DFT results

MACE-MPA-0 (machine-learned potential) predicts that Hf3TaAs (Pm-3m) has a cell volume per atom of 23.3 Å3/atom.
DFT (PBEsol) gives In2N4ScY (P4/mmm, #123) (biaxial ε∥ = +3.6%, (001) plane) a cell volume per atom of 13.3 Å3/atom.
DFT-LDA predicts that Sn4Te4SeS (P2/m) has a calculated band gap Eg of 0.00 eV.
HSE06 hybrid DFT predicts that HgLi2S2 (I4/mmm, #139) has a cell volume per atom of 20.8 Å3/atom.
DFT (PBEsol) gives GdScCu2O2Te2 (P4mm) (remark: without LO-TO splitting) a highest optical phonon frequency at Γ of 485 cm-1.
r2SCAN meta-GGA gives CsPbSe3 (P-1, #2) (remark: doubtful) a one-third of the trace of the high-frequency dielectric tensor of 7.479 and a polarization-averaged long-wavelength refractive index of 2.735.
GLLB-SC predicts that scheelite CaO4W (ε_[001] = -1.5%, uniaxial) has a calculated Eg^dir of 6.694 eV.
GLLB-SC predicts that AlIn2N3 (P3m1, #156) (P = 15 GPa) has a calculated Eg^dir of 1.373 eV.
evGW0@r²SCAN predicts that Au2Na4PSb (Amm2, #38) has a calculated band gap Eg of 0.67 eV.
DFT (PBEsol) predicts that Ti3V3Mo2WCo3 (Imm2) has a vL (polycrystal) of 6.299 km s⁻¹, a transverse wave speed cT in a polycrystalline solid of 3.355 km s⁻¹ and a Debye temperature from elastic constants of 471.5 K.
DFT-LDA predicts that CoCuMg2Zn2 (C2/m, #12) has a calculated band gap Eg of 0.00 eV.
DFT-LDA predicts that AlCuIrNb (F-43m, #216) (remark: without LO-TO splitting) has a highest optical phonon frequency at Γ of 288 cm-1.
HSE06 hybrid DFT gives H4MgRb2 (I4/mmm, #139) a calculated band gap Eg of 4.29 eV.
HSE06 hybrid DFT gives GeHgSb2 (R-3m, #166) (at the lattice parameters of InGeSb2) a lowest zone-center optical phonon frequency (negative if imaginary) of 63.06 cm-1.
HSE06 hybrid DFT gives MgTeO4 (I-4) (on the lattice of MgSeO4) an average nearest-neighbor distance ⟨dNN⟩ of 1.818 angstrom and an average of the 4 shortest interatomic distances from the Te site of 1.797 angstrom.
PET-OMAD-S (machine-learned potential) gives Al3Ru3W2 (Amm2, #38) a cell volume per atom of 14.2 Å3/atom.